Within r2SCAN, YbSi3 (#139) is found to have an intensity reflection coefficient at 450 nm of 59 %, an intensity reflection coefficient at 550 nm of 63 %, an intensity reflection coefficient at 633 nm of 63 % and an intensity reflection coefficient at 650 nm of 63 %.